Calculated properties

GLLB-SC predicts that WSSe (space group Pm, no. 6) has an electron effective mass of 0.54 m_0. DFT (PBEsol) predicts that MgVO3 (space group Cmcm) has an electron effective mass of 2.15 m_0. DFT (r2SCAN) predicts that ReAgKBrCl5 (space group P1, no. 1) (remark: doubtful) has an electron effective mass of 1.89 m_0. hybrid DFT (HSE06) predicts that Fr3HBrF (space group C2/m, no. 12) has an electron effective mass of 0.48 m_0.